HSE06+D3(BJ) predicts that C10H8Cl2CuI2N2 in P-1 (remark: doubtful) has a directionally averaged hole effective mass (harmonic mean) of 1.711 m_0.
hybrid DFT (HSE06) predicts that HP3-SiS2 ([110]–[001] shear strain: +1.2%) has a calculated band-gap energy of 4.3 eV.
hybrid DFT (HSE06) predicts that Pd3Cu3V2 in Fmmm has a total magnetic moment per atom of 0.7 Bohr magnetons per atom.
MACE-MPA-0 (machine-learned potential) predicts that GaY3O in Pm-3m has an isotropic aggregate V_P of 4.995 km s⁻¹, a polycrystalline transverse sound velocity of 2.819 km s⁻¹ and a Debye temperature Θ_D from the average sound velocity of 338.7 K.